With DD-PBE0 on HSE06 geometries, we obtain for N on O's site next to N on O's site in alpha-Al2O3 [R-3c] (charge -1, spin 1/2, about C1 symmetry, nucleus: Al with 2 N at 1.84 to 1.99 Å and 4 O at 1.87 to 2.09 Å, 1.99 Å from the atom with the most spin) (remark: the sign means little, as η is near 1) an aluminum-27 nuclear quadrupole coupling eQV_zz/h of -9.60 MHz.